Q: What does PET-OMAD-S (machine-learned potential) give for Sb replacing Sn (Sb_Sn) in IrSn (P-3m1) (1 out of 18)?
A: The substitution energy is -0.08 eV.

Task: estimate the PET-OMAD-S (machine-learned potential) result for the (001) surface of hafnium dodecaboride (HfB₁₂) (Fm-3m) (film thickness 3.7 Å).
Answer: surface energy γ 3.59 J/m2